First-principles data

[r2SCAN+rVV10] rutile TiO₂ supercell (8 formula units) with 1 Sn substituting for Ti, commensurately strained (110) thin film on SnO₂, film space group Cm, ideal rutile frame with b ≥ a (remark: not checked against measurements; the cell is polar, so this may be a frozen ferroelectric's response; undoped rutile TiO2 comes out much too soft; includes local shifts around the defects): ionic polarisation using formal charges = 25.8 μC/cm2
[DD-PBE0 on r2SCAN geometries] an extra Na atom in amorphous Al2O3, charge +1, mean over cells (remark: not checked against measurements; a learned potential made the glass; a lower path may be missing): diffusion barrier for 10 Å of travel starting at the global-minimum site = 2.84 eV
[DFT-PBEsol] CsCl-type osmium monosilicide, at the r2SCAN equilibrium geometry: Sharvin conductance per unit area through the (001) plane = 0.455 ×10¹⁵ S/m², Sharvin conductance per unit area through the (110) plane = 0.484 ×10¹⁵ S/m², Sharvin conductance per unit area through the (111) plane = 0.500 ×10¹⁵ S/m²
[transition-state theory on r2SCAN+rVV10] clean TiN(100) surface, Mo(C6H6)2 adsorbed on a full inhibitor layer of butanethiol (bound by BuSH → C4H9S* + ½ H2; 5.6 per nm²), less one molecule per cell,, 1.78 nm² of surface per supercell (remark: not checked against measurements; a structure isn't fully relaxed; the reference layer relaxed to a lower form; with estimated vibrations): Ea(molecular desorption, 250 °C) in the Arrhenius rate law = 0.49 eV, base-10 logarithm of the Arrhenius A factor for non-dissociative desorption in s⁻¹ at 250 °C = 16.4, lg(k_des/s⁻¹), molecular desorption, T = 150 °C = 10.6, lg(k_des/s⁻¹), molecular desorption, T = 250 °C = 11.7, lg(k_des/s⁻¹), molecular desorption, T = 350 °C = 12.5
[PBEsol ΔSCF on r2SCAN+rVV10 geometries] amorphous SiO2 with 4.1 Si-CH3 per nm², C atom (in a molecule with no bond to the surface; bonded to 3 H and N; one of 8 alike) of intact adsorbed Sn(NMe2)4, coverage 0.69 per nm² (remark: not checked against measurements; one small patch, and a learned potential made the glass): carbon 1s binding energy minus that of carbon bonded to 3 hydrogen atoms and one nitrogen atom in gaseous Sn(NMe2)4 = -0.60 eV
[scalar-relativistic MP2] Sn–Ta pair (neutral atoms, isolated), collision: head-on, energy: CM frame, electronic state: lowest found (remark: not checked against measurements; lacks spin-orbit coupling, which matters here; less sure, as one determinant describes the pair poorly): turning-point distance for a collision energy of 10 eV = 1.756 Å, turning-point distance for a collision energy of 30 eV = 1.521 Å
[scalar-relativistic ωB97M-V] an isolated pair of neutral P and S atoms, lowest electronic state found, relative to the separate atoms (remark: not checked against measurements): two-body interaction energy at 0.9 Å separation = 100.4 eV, two-body interaction energy at 1 Å separation = 66.44 eV, two-body interaction energy at 1.1 Å separation = 41.74 eV, two-body interaction energy at 1.2 Å separation = 24.32 eV, two-body interaction energy at 1.3 Å separation = 12.63 eV, two-body interaction energy at 1.4 Å separation = 5.089 eV
[DD-RSH-CAM] CuAu-ordered GaAlAs₂, Na substituting for Al (Na_Al), ordered alloy (remark: may be too deep): emission linewidth at 300 K for electron capture by the -1 charge state = 0.27 eV
[scalar-relativistic r2SCAN] C–Nb pair (neutral atoms, isolated), lowest-energy electronic state found: E_HOMO at R = 1.5 Å = -3.79 eV
[HSE06 on r2SCAN geometries] amorphous In-Ga-O with In:Ga = 1:5, O atom (bonded to 3 Ga at 1.81 to 2.07 Å), defect-free quenched configuration #1 (remark: such values missed their lab check; a learned potential made the glass): electric quadrupole coupling constant C_Q of the O-17 nucleus = 6.44 MHz
[transition-state theory on rev-vdW-DF2//r2SCAN+rVV10] clean Si(001)-2×1, with one C atom in the nearest like top site that isn't bonded to the site, reaction SiH3CH3(g) → SiH2CH3* + H* (dissociative adsorption) at the two atoms of one dimer (bare Si and bare Si), 2.36 nm² cell (remark: r2SCAN+rVV10 missed its lab check on barriers): common logarithm of the barrier-crossing frequency per free site, in s⁻¹, from the gas at 1 Torr and 400 °C = 2.8, common logarithm of the barrier-crossing frequency per free site, in s⁻¹, from the gas at 1 Torr and 600 °C = 2.6, common logarithm of the barrier-crossing frequency per free site, in s⁻¹, from the gas at 1 Torr and 800 °C = 2.5, common logarithm of the barrier-crossing frequency per free site, in s⁻¹, from the gas at 1 Torr and 1000 °C = 2.5, log10 k_ads→TS (k in s⁻¹) at 400 °C = 10.0, log10 k_ads→TS (k in s⁻¹) at 600 °C = 10.5
[rev-vdW-DF2] CsCl-type RuSi(110) slab with one As-for-Ru substitution 0.2 Å below its Ru/Si-terminated surface, relaxed As position: off-site (remark: this method missed its lab check on pure metals; metastable, as the impurity lies lower away from the site): substitution energy of As for Ru (As referenced to gas-phase AsH₃ minus 3/2 H₂, Ru to solid Ru) = 0.45 eV, seg. energy (ref. like site at depth 4.2 Å, negative favors this site) = -3.00 eV
[rev-vdW-DF2] single tungsten atom substituted into the ruthenium lattice 4.6 Å beneath the (101̄0) face: signed vertical distance of W above the clean slab's top atoms = -4.58 Å, W offset from the lattice site = 0.01 Å, W–Ru nearest-neighbour distance = 2.66 Å, Bader net atomic charge Q(W) = 0.81 e, maximum host-atom displacement = 0.04 Å
[r2SCAN + transition-state theory with r2SCAN vibrations] the Pt adatom on Pt-terminated I4/mmm Pt2Si(101), ideal cut, lowest-energy termination (remark: this method missed its lab check on pure metals' adatoms; this ideal face wouldn't be stable in equilibrium): log₁₀(D⊥ / cm² s⁻¹) of the defect at 300 °C, perpendicular to [010] = -8.2, base-10 logarithm of the surface mass-transport coefficient δD in cm³ s⁻¹ across [010] at 100 °C, stoichiometric material = -37.0, base-10 logarithm of the surface mass-transport coefficient δD in cm³ s⁻¹ across [010] at 300 °C, stoichiometric material = -27.4, base-10 logarithm of the surface mass-transport coefficient δD in cm³ s⁻¹ across [010] at 400 °C, stoichiometric material = -24.7
[r2SCAN+rVV10] wurtzite Al₀.₇₅Sc₀.₂₅N(0001) film sandwiched between two Cu(111) electrodes under short-circuit boundary conditions, 8 cation layers, ordered zigzag chains of the minority cation, mismatch taken up by straining the fcc Cu, abrupt interfaces, no domain walls (remark: not checked against measurements): ratio of the out-of-plane polarization in the middle of the film to that of the bulk = 100 %
[DFT-r2SCAN] melt-quenched amorphous InGaZnO₄ (quench rate 3 K/ps), O atom (bonded to 2 Ga and 1 Zn; 2.97 Å from the defect) at an O vacancy holding one H (charge -1; as H on metal; the missing O was bonded to 2 Ga and 2 Zn; nearest metals Zn at 1.3 Å, Zn at 1.6 Å, Ga at 2.3 Å, In at 2.8 Å and Ga at 3.2 Å) (remark: not checked against measurements; a learned potential made the glass; it may ionize in a larger cell; metals trap two of the electrons, and in HSE06 such forms are almost never as stable as charge +1; without the cell's charged background, about 0.2 eV higher per unit of positive charge; with the core hole its sign may differ): initial-state ΔBE(O 1s) vs. the O mean in the defect-free film = -0.20 eV, initial-state chemical shift of the O 1s XPS binding energy from the same atom's defect-free value = -0.30 eV
[optB88-vdW//rev-vdW-DF2] CH₃C(CH₃)NCCH₂ on the Si-terminated (111) surface of CoSi₂ (remark: the same calculation in rev-vdW-DF2 missed its lab check): formation energy relative to CH₄(g), NH₃(g) and H₂(g) = 4.64 eV
[scalar-relativistic r2SCAN] Nb–Ag pair (neutral atoms, isolated), spin-polarized (unrestricted), lowest state found: ⟨S²⟩ value at R = 2.2 Å = 6.03, ⟨S²⟩ value at R = 2.4 Å = 6.05
[ωB97M-V/C-PCM//B3LYP-D4] aqueous cleavage of the Zn-O bond of Zn(OH)(H2O)2-OSn(OH)3 (a cluster model of an oxide of In, Ga, Zn or Sn, such as IGZO or ITO) by oxalic acid, explicit solvation by 3 further H2O, 1 mol dm⁻³ etchant, mechanism in which the metal first coordinates the new ligand (remark: this method missed its lab check; the change with temperature is unreliable; the vibrations don't confirm a saddle; the metal has fewer neighbors than in many solids, so may react far more easily than its film; the metal may hold too few waters; ωB97M-V's barriers on metals are below measured ones; forms with a further bridge, which can be much lower, were left out): log10 k (Eyring, per bond, k in s⁻¹, 80 °C, 1 M etchant) = 5.3
[DFT (LDA)] perovskite SrTiO₃ with 3 Sr replaced by Ba in a supercell of 4 formula units, lowest arrangement found, (001) film clamped to the lattice of SrMoO3, space group Pm, pseudocubic axes a ≤ b, single domain at 0 K and fixed strain (remark: the same calculation in r2SCAN+rVV10 missed its lab check; for one orientation of the dopants; seems to include a switch that may be irreversible; the cell is polar, so this may be a frozen ferroelectric's response; r2SCAN+rVV10 missed a lab check of how strain shifts anatase's soft mode; omits the quantum motion that keeps real SrTiO3 non-polar): field-induced polarization perpendicular to the film at 1 MV/cm, for the softer field polarity = 40.06 μC/cm2, electrostatic energy density stored at 1 MV/cm in the dielectrically softer direction along the film normal = 4.18 J/cm³
[PBE0-D3(BJ)//ωB97X-D3(BJ)] gas-phase negative ion formation via e⁻ + NiCl(OH) → Ni(OH)⁻ + Cl (remark: not checked against measurements; a ground state's spin is unsure): Eth (thermochemical, 0 K) = 3.17 eV
[DFT-r2SCAN] F-doped amorphous Ga-Zn-O (one F_O, Ga:Zn = 2:1), charge -1, as a fluoride ion, with two electrons trapped near it, with F bonded to Ga at 1.84 Å, Zn at 2.11 Å (remark: a learned potential made the glass): wavenumber of the highest harmonic normal mode of the defect in a frozen host = 487 cm^-1, Bader charge on that F atom = -0.79 e
[ωB97M-V//r2SCAN+rVV10] O/monolayer WSe₂ (freestanding), 0.66 adsorbates per nm² (remark: not checked against measurements): adsorption energy, negative when adsorption is favourable = -2.88 eV, adsorption energy with respect to 1/2 O₂(g) = -0.20 eV
[DFT-r2SCAN] diamond cubic silicon, substitutional Cl impurity (Cl_Si), total magnetization (μB): 0 for q = +1, 1 for q = 0 (remark: the spin is unsure; may be a broken-symmetry spin state): ΔQ in the one-dimensional configuration coordinate diagram (+1/0) = 2.66 amu^½ Å, largest single-atom relaxation between charge states +1 and 0 = 0.37 Å